compound  symmetry  system  functional  remark  result
In2S3  I41/amd  (110) surface, ending in half a plane of In over In3S6, from the bulk band edges  r2SCAN  -  VBM depth below vacuum 6.46 eV
ordered Mg0.5Cd0.5S (1 1 4)  P-4m2  terminated by MgCdS2 over MgCdS2, from the bulk band edges  r2SCAN  -  VBM depth below vacuum 6.45 eV
BaV8O21  P-1  vanadium self-interstitial, in the growth that favours it most  r²SCAN with HSE06 band edges  further charges may be stable  formation energy at the VBM for charge state +5 -8.21 eV; formation energy at the VBM for charge state +4 -6.33 eV
LaRh2Sn4 (1 0 1)  Pnma  terminated by Sn over Sn, Sn and 2 La  r2SCAN  -  surface energy per unit area 1.08 J m-2
BaFe2Se3 (1 0 0)  Pm  terminated by Se over Ba, from the bulk band edges  HSE06  -  electron affinity (EA) 3.65 eV
AgOF  P-1  (001) surface, ending in half a plane of O over half a plane of O and Ag  r2SCAN  -  surface relaxation Δz of the outer O atoms (relative to the slab center, outward positive) -0.72 Å
alpha-Al2O3  R-3c  vacancy of O next to interstitial H  HSE06  -  μ_spin(q = +3) 0 μB; μ_spin(q = -1) 0 μB; μ_spin(q = -3) 0 μB
wolframite-type scandium niobate  -  point defect H_i  HSE06  further charges may be stable  zero-phonon line energy E_ZPL for capture of a hole by the defect with charge 0 4.39 eV; relaxation energy for hole capture in charge state 0 1.01 eV; mean energy of the phonons coupled to hole capture by a centre of charge 0 86 meV; lower bound on the HR factor for hole capture at charge 0 11.8; classical barrier height Eb for nonradiative h⁺ capture at q = 0 2.82 eV; photoluminescence peak energy for radiative recombination of a valence-band hole with the defect in charge state 0 3.38 eV